crystal; space group; system; functional; remark; eigenvalue of A(²⁹Si) closest to zero [MHz]; median-magnitude eigenvalue of A(²⁹Si) [MHz]; silicon-29 hyperfine interaction along the principal axis of strongest coupling [MHz]
beta-silicon nitride; P63/m; point defect Ag_Si, charge +1, spin 2, about Cs symmetry, nucleus: Si with 4 N at 1.71 to 1.76 Å, 1.76 Å from the atom with the most spin, the lower in axial coupling's size of 2 such; HSE06; "the ground state is unsure; the isotropic part lacks core polarization"; 6.97; 7.40; 7.77
diamond cubic silicon; Fd-3m; Pt_Si–Li_i pair, charge 0, spin 1/2, about C1 symmetry, nucleus: Si with 4 Si at 2.35 to 2.36 Å, 5.96 Å from the atom with the most spin, mean of 2 alike; HSE06; "the ground state is unsure; the isotropic part lacks core polarization"; -21.0; -21.6; -33.3
4H-silicon carbide; -; As at the Si position neighboring vanadium at the Si position, 4H polytype, charge 0, spin 1, on the hexagonal site of Si and the quasi-cubic site of Si, about Cs symmetry, nucleus: Si with 4 C at 1.85 to 1.90 Å, 3.02 Å from the atom with the most spin, mean of 2 alike; HSE06; the isotropic part lacks core polarization; -16.4; -16.9; -19.6
zircon-type ZrSiO4; -; point defect Y_Zr, charge +1, spin 1, about C1 symmetry, nucleus: Si with 4 O at 1.60 to 1.66 Å, 3.54 Å from the atom with the most spin; HSE06; the isotropic part lacks core polarization; 10.6; 12.0; 12.4
low quartz (silicon dioxide); -; Hf_Si–Sn_Si pair, charge +1, spin 1/2, about C1 symmetry, nucleus: Si with 4 O at 1.61 to 1.62 Å, 4.74 Å from the atom with the most spin; HSE06; the isotropic part lacks core polarization; 0.45; 0.73; 0.75